Calculated properties

compound, symmetry, system, theory, remark, result
PdNi4Ag, F-43m, -, DFT (r2SCAN), "doubtful: a missing or small moment may come from starting with too little spin, or none", ΔEf 0.15 eV/atom
CBr4N2S3, Pna21, at 2 GPa, r2SCAN+D3(BJ), -, volume 21.2 A^3/atom
Nb2MoNi, P4/mmm, -, MACE-MPA-0 (machine-learned potential), -, VRH shear modulus G 51.48 GPa; modulus of elasticity (Hill average) 141.5 GPa; c11 283.7 GPa; c12 150.2 GPa; c13 140.2 GPa; c33 260.4 GPa
Cs4BiPO5, Cm, -, DFT-PBEsol, -, lowest optical-branch frequency at the BZ center (negative for an imaginary mode) 22.01 1/cm; mean high-frequency relative permittivity 3.737; onset of the high-absorption region (α ≥ 10/μm) 2.023 eV; reflectivity at 589 nm 24.87 %; n(589 nm) 2.704; Im(ñ) at 589 nm 0.822
GeC, R3m, -, DFT-PBEsol, -, ΔEf 0.37 eV/atom
Rb2PtBrCl2I, Amm2, -, hybrid DFT (HSE06), -, theoretical minimum direct band gap 2.758 eV
Ba3MnSb2O6, P-3m1, at 9 GPa, DFT-PBEsol, -, magnetization M 0.35 Bohr magnetons per atom
MgCuSb2, P4/nmm, -, DFT (LDA), -, DOS near EF (about ±0.2 eV) 0.434 states/eV per atom
NiCuAl3, Imm2, -, WC, -, DOS near EF (about ±0.2 eV) 0.290 states/eV per atom
ScNi4Li, F-43m, -, SevenNet-l3i5 (machine-learned potential), -, volume 12.9 A^3/atom
W4IrRhAl6, P-3m1, -, vdW-DF-cx, -, DOS near EF (about ±0.4 eV) 0.419 states/eV per atom
Cd5Pb2S6Se, R3m, -, DFT (r2SCAN), -, electron effective mass 0.98 m_0
C6H4BrNO3, P21/c, -, PBE0, -, theoretical minimum direct band gap 3.163 eV
Pb3CdSeTe3, Cm, -, GFN1-xTB (tight binding), without LO-TO splitting, highest Γ-point phonon frequency 159 1/cm
LiLa2FeO6, R-3, -1.5% strain applied along the [0001] axis, HISS, not the ground state, electron effective mass 1.54 m_0
Ba3Au2Zn2P4, P-3m1, -2% equibiaxial strain in (0001), hybrid DFT (HSE06), -, DOS near EF (about ±0.4 eV) 0.121 states/eV per atom
C6Cl2P2S4, P21/c, -, HSE06+D3(BJ), -, theoretical energy band gap 0.47 eV
ordered Mg0.25Cd0.75Se0.25Te0.75, Amm2, -, GAM, doubtful: it includes the strain energy of another functional's geometry, ΔEf -0.41 eV/atom
YLu5Ru4Ni2, I4/mmm, at 4.5 GPa, hybrid DFT (HSE06), -, DOS near EF (about ±0.4 eV) 0.346 states/eV per atom
HgZn2Te3, Imm2, -, DFT (r2SCAN), -, hole effective mass (harmonic mean over directions) 0.169 m_0
FeCo4Ga3, P4/mmm, -, PBEsol+DMFT, -, theoretical energy band gap 0.00 eV
TaRhAu, I4mm, -3.6% equibiaxial strain in (001), DFT (LDA), -, reflectivity at 589 nm 46.87 %; n(589 nm) 4.758; Im(ñ) at 589 nm 1.633; n(193 nm) 1.740; Im(ñ) at 193 nm 2.475
MgHg2Zn3Te6, Pmm2, at 2 GPa, hybrid DFT (HSE06), -, theoretical energy band gap 1.47 eV
Fe4CoSn2, R-3m, at 6 GPa, SCAN+rVV10, -, DOS near EF (about ±0.2 eV) 0.456 states/eV per atom; spin polarization near the Fermi level -30.35 %; max. atomic spin moment ms 2.768 μB